Computed values

When rhombohedral TaNb3CB3 (space group #160) is calculated with PBE, the density of states within about 0.2 eV of the Fermi level is 0.288 states/eV per atom.

Experiment gives Si0.5Ge0.5 (alloy, amorphous) an optical gap of 1.45 eV (film, hydrogenated a-Si,Ge:H, about 50 at.% Ge, glow discharge, Tauc plot). We ran GFN1-xTB (tight binding) on SiGe (space group P3m1) and found that its computed band gap is 0.16 eV.

When Mg2AsI (space group R3m) (+3% uniaxial strain along [11-20], other dimensions held) is calculated with PBEsol, the lowest optical phonon at the zone centre (negative if imaginary) is 39.99 cm⁻¹.

We ran BLYP on pyrite-type osmium ditelluride and found that its formation energy is 0.14 eV per atom.